According to rev-vdW-DF2, a 2-atom Nb cluster on monolayer MoTe2 (lowest form found, unreacted with the surface) (remark: the same calculation in r2SCAN+rVV10 missed its lab check; rests on an intact structure that is metastable against reacting with the surface; the flat form isn't level) has an energy released per atom when isolated adatoms aggregate into the cluster (positive if exothermic) of 1.17 eV, a ΔE for detaching one adatom to infinite separation on the surface of 2.34 eV and an energy per metal atom referenced to the bulk phase of the metal of 3.79 eV. At the r2SCAN+rVV10 level, a 2-atom Mn cluster on θ-TaN(0001), with a full layer of NH in the places of the next N (lowest form found, unreacted with the surface) (remark: this method missed its lab check; rests on an intact structure that is metastable against reacting with the surface; the program warned about an electronic state; the slab's magnetism may be an artefact; an idealized termination) shows an energy released per atom when isolated adatoms aggregate into the cluster (positive if exothermic) of -0.30 eV, a ΔE for detaching one adatom to infinite separation on the surface of -0.60 eV and a cluster binding energy per atom with respect to atoms in vacuum (> 0 if bound) of 2.33 eV.